Calculated properties

According to LAK on r2SCAN geometries, a Zn atom (bonded to 4 O and 1 H; to 4 O without the defect; 1.90 Å from the defect) at an O vacancy holding one H (charge -1; as H on metal; the missing O was bonded to 1 In and 3 Zn; nearest metals In at 1.4 Å, Zn at 2.2 Å, Zn at 2.4 Å, Zn at 3.0 Å and In at 3.2 Å) in glassy InGaZnO₄ (remark: such values missed their lab check; a learned potential made the glass; metals trap two of the electrons, and in HSE06 such forms are almost never as stable as charge +1; includes a lasting rearrangement of the glass) has an electric quadrupole interaction constant C_Q(⁶⁷Zn) of -12.1 MHz.